Computed values

According to r2SCAN+rVV10, a free-standing (111) film of 5 cation layers cut from cubic (Fm-3m) ZrO2 (with 2 H2O taken up on each face per 45 Å² cell) (remark: not checked against measurements; the film left that phase as it relaxed, and what it became depends on the search) has a surface excess stress per side of the slab, parallel to the 7.18 Å cell axis (negative if compressive) of 1.91 N/m, a surface excess stress per side of the slab, at right angles to the 7.18 Å cell axis (negative if compressive) of 3.01 N/m and a magnitude of the shear component of the excess stress per face along the 7.18 Å axis of 0.70 N/m.